| compound | symmetry | functional | adsorption energy (E_ads) of OH [eV] |
|---|---|---|---|
| NiGeTeO6 (0001) surface | No. 149 | r2SCAN+U | 1.40 |